C3Sn2Zr5 (10-11) (#166) by DFT-PBEsol → γ_surf 2.0 J/m²
edgarbaileyite (Hg6O7Si2), (11-1) slab by r2SCAN+rVV10 (remark: may be polar) → γ_surf 0.7 J/m²
chromium germanium carbide MAX phase (20-21) (#194) by DFT (r2SCAN) → γ_surf 1.7 J/m²
PSiY2 (101) (#63) by r2SCAN+rVV10 → γ_surf 1.1 J/m²
Cu3Dy2Ga (20-1) (#8) by DFT (r2SCAN) → γ_surf 1.1 J/m²
GaSb (gallium antimonide), (100) slab by DFT (LDA) → γ_surf 0.8 J/m²
MoO6Sc2 (100) (#136) by DFT (r2SCAN) → γ_surf 1.0 J/m²
B8F31FeGa8 (1-11) (#1) by DFT (r2SCAN) (remark: perhaps lowered by a distortion) → γ_surf 0.1 J/m²
CsGa5Hg4Se12 (01-1) (#1) by r2SCAN+rVV10 → γ_surf 0.5 J/m²
AuPSi (10-11) (#160) by DFT (r2SCAN) (remark: may be polar) → γ_surf 1.1 J/m²
OsTa4 (211) (#87) by DFT (r2SCAN) → γ_surf 3.1 J/m²
BPt2Y (20-21) (#180) by DFT (r2SCAN) → γ_surf 1.8 J/m²
cubic germanium telluride (100) by r2SCAN+rVV10 → γ_surf 0.4 J/m²
Ge2LaNi3 (110) (#74), spin-unpolarized by DFT (r2SCAN) → γ_surf 1.1 J/m²
Be2CuRu (112) (#123) by DFT (r2SCAN) → γ_surf 2.8 J/m²
AgNaTe (011) (#62) by r2SCAN+rVV10 → γ_surf 0.5 J/m²